First-principles data

## Co₂Ni₅Ga₄Sb₄ [R3̄m], (011̄11) face
RPBE results
adsorption energy of atomic carbon at the GGA-RPBE level: 2.82 eV

## KAc2Te3 [P63/mmc]
r²SCAN+rVV10 results
ΔE_f: -1.75 eV atom⁻¹

## Ta₃Pt₃WSe₆S₈ [P3̄], (0001) face
RPBE results
adsorption energy of atomic carbon at the GGA-RPBE level: 4.61 eV
CH₃ adsorption energy (RPBE): 1.23 eV
relative adsorption energy E_ad(C) − E_ad(CH₃) at the RPBE level: 3.38 eV

## Tb₃SbSe₃ [I4₁32]
r²SCAN+rVV10 results
volumetric mass density: 6.70 g/cc
decomposition energy (negative if stable): 39 meV per atom

## trizinc diborate (Zn₃(BO₃)₂) [R3̄c]
HSE06 results
computed lowest direct bandgap: 3.90 eV
volumetric mass density: 4.07 g/cc
decomposition energy (negative if stable): 92 meV per atom

## GdCuO₃ [R3̄c]
r²SCAN+U results
elongation of the equilibrium crystal shape: 1
flatness of the Wulff polyhedron: 1.07
dominant facet family's share of the equilibrium crystal shape (ECS) area: 48 %
⟨γ⟩_Wulff: 1.26 J/m²
formation energy of a 5-nanometer particle: -2.093 eV atom⁻¹
equilibrium morphology sphericity: 0.93

## CdBi2 [Pnnm]
r²SCAN+rVV10 results
magnetic moment: 0.00 μ_B/atom

## Y₃Ni₈Ge₈ [I4/mmm]
r2SCAN results
volumetric mass density: 7.58 g/cc
decomposition energy (negative if stable): 56 meV per atom
cohesive energy per atom: 4.81 eV atom⁻¹
DOS(E_F): 0.50 per eV per atom

## CsRb(SH)(SeH) [P2₁]
r²SCAN+rVV10 results
magnetic moment: 0.00 μ_B/atom

## Co₃RuPd₂ [P2₁/m]
PBEsol, Reuss's bound at 300 K results
PBEsol Reuss bulk modulus K_R at 300 K: 216.1 GPa

## YGa₈Al₇As₁₆ [I4̄2m]
HSE06 results
magnetic moment: 0.00 μ_B/atom

## Ti₃CN [P3m1]
r2SCAN results
volumetric mass density: 4.83 g/cc
decomposition energy (negative if stable): 91 meV per atom
cohesive energy per atom: 6.52 eV atom⁻¹
DOS(E_F): 0.43 per eV per atom